Task: estimate the r2SCAN+rVV10 result for Rb2NaCdCl5 (Cmc21).
Answer: electron density of states mass 0.52 m_e, effective density of conduction states at 300 K 9.3e+18 per cm³, distance to the next conduction band 0.38 eV, hole mass 8.0 m_e, hole density of states mass 12 m_e and effective density of valence states at 300 K 1e+21 per cm³

Q: What does r2SCAN+rVV10 give for C10H13ClN3O3P (P-1)?
A: The electron density of states mass is 8.9 m_e, the effective density of conduction states at 300 K is 6.7e+20 per cm³, the distance to the next conduction band is 0.04 eV, the hole mass is 11 m_e, the hole density of states mass is 10 m_e and the effective density of valence states at 300 K is 7.9e+20 per cm³.

Task: estimate the r2SCAN+U result for Na2UF6 (P321).
Answer: electron density of states mass 35 m_e, effective density of conduction states at 300 K 5.2e+21 per cm³, distance to the next conduction band of its spin 0.10 eV, hole density of states mass 41 m_e, effective density of valence states at 300 K 6.5e+21 per cm³ and distance to the next valence band of its spin 0.08 eV

Task: estimate the DFT-r2SCAN result for CaCuMg14O16 (P4/mmm).
Answer: electron density of states mass 3.0 m_e, effective density of conduction states at 300 K 1.3e+20 per cm³, distance to the next conduction band of its spin 3.18 eV, distance to the conduction bottom of the other spin 3.14 eV, hole mass 6.8 m_e and hole density of states mass 4.8 m_e